Calculations on Cu3VO4 (I-42m) with r2SCAN+rVV10 yield a ΔHf of -1.36 eV atom⁻¹. With r2SCAN, we obtain for LiYTiO4 (Pnma) a ΔHf of -3.29 eV atom⁻¹. Calculations on BaLuSnS (Cmcm) with r2SCAN yield a ΔHf of -1.51 eV atom⁻¹. With r2SCAN+rVV10, we obtain for La2Ni2As (Cmcm) a ΔHf of -0.78 eV atom⁻¹.